First-principles data

a C vacancy near the interface of SiO2 on the polar faces of 4H-SiC (model 3), 3.8 Å into the 4H-SiC from interface 1, the Si face, (0001), of 4H-SiC against SiO2, at a site bonded to 4 Si
functional: DFT (r2SCAN)
remark: one site in one model; shallow levels aren't counted
thermodynamically stable charge state with E_F at the 4H-SiC valence band maximum: 2 e
equilibrium charge state at E_F = E_C in 4H-SiC: -2 e

interstitial O atom close to the interface between Al2O3 and 4H-SiC(0001), 0.5 Å from interface 2 on the amorphous Al2O3 side, C face (000-1) of 4H-SiC, q = 0: 3 Al bonds, q = -2: 4 Al bonds
functional: HISS
remark: one site in one model; shallow levels aren't counted; includes a wider rearrangement of the stack; the defect moves or rebonds away from this site; its depth differs with its charge
thermodynamically stable charge state with E_F at the 4H-SiC valence band maximum: 0.00 e
equilibrium charge state at E_F = E_C in 4H-SiC: -2 e